| crystal | system | functional | remark | result |
|---|---|---|---|---|
| amorphous In-Zn-O with In:Zn = 1:2 | Zn atom (neighbours O at 1.97, 1.98, 1.98 and 2.01 Å; nearest metal Zn at 2.90 Å; 3.42 Å from the defect) at interstitial H (charge +1; as a hydroxyl; nearest metals Zn at 2.3 Å, In at 2.5 Å, In at 2.6 Å, In at 2.8 Å and In at 2.9 Å) | LAK ΔSCF on r2SCAN geometries | not checked against measurements; a learned potential made the glass; without the cell's charged background, about 0.2 eV higher per unit of positive charge | core-electron binding energy shift ΔCEBE of Zn 2p from the Zn mean in the defect-free film 0.11 eV |
| In-Ga-Zn oxide (amorphous, 1:1:4 metal atomic ratio) | metal with a share of the trapped electrons at an O vacancy holding one H (charge -1; with two electrons trapped on metals) | LAK ΔSCF on r2SCAN geometries | not checked against measurements; a learned potential made the glass; without the cell's charged background, about 0.2 eV higher per unit of positive charge; most sites may ionize in a larger cell; some sites include a lasting rearrangement of the glass; most sites are probably less stable than at charge +1 | minimum Zn 2p core-level binding-energy shift over 14 Zn sites (relative to the Zn mean in the defect-free film) -0.34 eV; Zn 2p binding energy minus its mean over Zn atoms in the defect-free film, highest of 14 sites where the atom in question is Zn 0.37 eV; average Zn 2p chemical shift for zinc bonded to 3 O (9 sites, relative to the mean zinc binding energy in the defect-free film) -0.04 eV |